r2SCAN+rVV10 predicts that the reaction NH2* + H* → NH3(g) (recombinative desorption) at two neighbouring top atoms (Ga-NH2 and Ga-H) on otherwise hydrogen-covered Al0.5Ga0.5N(0001) surface (top layer 75% H-covered, surface cell of 1.02 nm²) (remark: one random arrangement of the alloy; the initial surface has a lower form; the surface rearranged as it relaxed) has a ΔZPE of the reaction to the separated products of -0.03 eV.
r2SCAN+rVV10 predicts that the etch step *Al + *NH + HF(g) + H2O(g) → *Al-F + *NH-H + H2O(g) (HF splitting its H-F bond over Al and NH, with H2O as the proton's relay) on AlN(10-10) surface with one NH2 on every surface Al atom and one H on every surface N atom (lateral cell size: 0.93 nm²) (remark: other bonds change too) has a zero-point energy correction to the reaction energy from separated reactants to separated products of 0.14 eV.
r2SCAN+rVV10 predicts that the reaction Hf-O + HBr → Hf-Br + H-O of one molecule with one Hf-O bond in amorphous HfAl2O5 (at one 2.11 Å bond picked as typical, with the attacked Hf bonded to 7 O, and the leaving O to 2 Al and 1 Hf at angles of 100° and 101° to the bond) (remark: a learned potential made the glass; other bonds change too; the molecule falls apart with no barrier; the attacked bond doesn't fully break; includes a lasting rearrangement of the glass) has a zero-point contribution to the energy of reaction (referenced to the isolated molecule and pristine glass) of 0.17 eV.
r2SCAN+rVV10 predicts that the ligand transfer Cl* + HBr → Br* + HCl, which hands Br to a top Hf atom (originally bonded to 4 O and 3 Cl) on chlorinated monoclinic HfO2(-111), with 9.2 Cl per nm² (1.31 nm² cell) (remark: a far lower form of the product probably exists; includes the strain of a crowded layer) has a zero-point energy correction to the reaction energy, from separated reactants to separated products of 0.01 eV.